| Formula | Symmetry | Method | Result |
|---|---|---|---|
| hexagonal ReSSe | P63mc | r²SCAN | average DOS within approximately ±0.2 eV of the Fermi level 0.691 states/eV per atom |
| trigonal PdSeTe | P3m1 | LDA | average DOS within approximately ±0.2 eV of the Fermi level 0.425 states/eV per atom; ⟨vF⟩ 6.449 10⁵ m/s |